First-principles data

tetragonal LaY2Mg intermetallic [#99]
functional: r²SCAN
mean Bader basin volume V_Bader of La: 35.9 Å³
mean Bader basin volume V_Bader of Y: 30.6 Å³
mean Bader basin volume V_Bader of Mg: 30.8 Å³

TiMn6Si6 [P6/mmm]
functional: r2SCAN with spin–orbit coupling
magnetocrystalline anisotropy coefficient: 0.051 MJ/m³
magnetic anisotropy ΔE: 0.0087 meV per magnetic atom

monoclinic Cd3(AsO4)2 [#14], W_As defect, on the 4e position, fractional coordinates 0.39, 0.09, 0.19
functional: r2SCAN with HSE06 band edges
(0/+) charge transition level above the VBM: 3.47 eV
(0/+) charge transition level below the CBM: 0.04 eV

tetragonal Ca2IrPd3Sb4 (calcium iridium palladium antimonide) [#115]
functional: r²SCAN
iridium electric field gradient (Vzz): -8.37 ×10²¹ V/m²
asymmetry parameter of the electric field gradient at Ir: 0.00

orthorhombic Zr2NiIr intermetallic [#31]
functional: r²SCAN
iridium electric field gradient (Vzz): 22.0 ×10²¹ V/m²
asymmetry parameter of the electric field gradient at Ir: 0.64

RuNbO4 [I41md]
functional: r²SCAN
width of the magnon spectrum: 177 meV
spin-wave stiffness constant D: 116 meV Å²
Aex: 0.69 pJ/m

monoclinic InSb2S4Cl [#12], Mn_In defect, at the chemical potential limit most favorable to the defect
functional: r2SCAN+rVV10 with HSE06 band edges
formation energy with the Fermi level at midgap: 0.39 eV

tetragonal Y4RhIr3 intermetallic [#123]
functional: r²SCAN
bulk modulus B: 132 GPa

orthorhombic RuO2F [#52]
functional: r2SCAN with spin–orbit coupling
Ru orbital moment for magnetization along the b axis: -0.013 Bohr magnetons
O orbital moment for magnetization along the b axis: 0.001 Bohr magnetons
ruthenium orbital moment m_orb for S ∥ c: -0.015 Bohr magnetons
oxygen orbital moment m_orb for S ∥ c: -0.003 Bohr magnetons

orthorhombic Rb4Au2AsP [#38], 197Au Mössbauer parameters
functional: r2SCAN+rVV10
quadrupole splitting ΔEQ of Au: -5.87 mm/s
gold electric field gradient (Vzz): -55.3 ×10²¹ V/m²
asymmetry parameter of the electric field gradient at Au: 0.04

tetragonal ScMg2Co intermetallic [#99]
functional: r²SCAN
mean spins by Hirshfeld partitioning (Co): 1.16 μB

BaCa2BiAs [P4mm]
functional: HSE06 with spin–orbit coupling
intrinsic Seebeck coefficient along the a axis at 900 K: -521 μV/K
Seebeck coefficient along c at zero doping and T = 900 K: -819 μV/K